Computed values

1. a free-standing (100) film of 6 cation layers cut from polar orthorhombic (Pca21) Hf0.5Zr0.5O2, polar axis c, Hf and Zr in alternate planes, with 2 NH3 taken up on each face per 26 Å² cell: one-shot HSE06 on r2SCAN+rVV10 orbitals and geometries (remark: not checked against measurements) specific surface energy (mean of both faces, relative to the crystal and free NH3 at 0 K) 0.63 J m-2, relative energy (references: bulk monoclinic P21/c and free NH3, 0 K) 232.9 meV per cation, polymorph energy of the bulk from which the slab was cut, measured from the monoclinic (P21/c) bulk 66.1 meV per cation, total-energy change on adsorption per NH3 added to the pristine slab (negative if stabilizing) -0.655 eV
2. freestanding (100)-oriented tetragonal ZrO2 (P42/nmc) thin film with a thickness of 8 cation layers, indexed on a 3.6 × 3.6 × 5.2 Å cell, with 5 H2O taken up on each face per 37 Å² cell: r2SCAN on r2SCAN+rVV10 geometries (remark: the same calculation in r2SCAN+rVV10 missed its lab check) specific surface energy (mean of both faces, relative to the crystal and free H2O at 0 K) -0.75 J m-2
3. a free-standing (101) film of 5 cation layers cut from tetragonal (P42/nmc) HfO2, indexed on a 3.6 × 3.6 × 5.2 Å cell, with 4 × (O replaced by NH) on each face per 45 Å² cell: PBEsol on r2SCAN+rVV10 geometries (remark: not checked against measurements; it may have no barrier to the lower form; only metastable) specific surface energy (mean of both faces, relative to the crystal and free NH3 and H2O at 0 K) 2.73 J m-2, formation energy relative to bulk monoclinic P21/c and gas-phase NH3 and H2O at 0 K 895.5 meV per cation, total-energy change per substitution of NH for O on the bare film, with uptake of NH3 and release of H2O (negative when energetically favoured) 1.036 eV